{"compound": "V2NiSi2", "space_group": "C2/m", "system": "(001) surface, 22.8 Å film", "method": "DFT (PBEsol)", "γ_surf [J/m^2]": 2.74}
{"compound": "Sr2Mn2OSe2F2", "space_group": "I4/mmm", "system": "Bi substituting for Se, 1 in 8", "method": "r2SCAN meta-GGA", "length of lattice vector a [Å]": 4.137, "unit cell dimension c [Å]": 19.23, "average of the 4 shortest interatomic distances from the doping site [Å]": 2.863, "volumetric strain based on volume per atom [%]": 1.728}